Simulation summary

With r²SCAN, we obtain for rubidium copper scandium bromide (Rb2CuScBr6) [Fm-3m] a mass density of 4.20 g/cm^3 and an energy of cohesion of 3.39 eV per atom.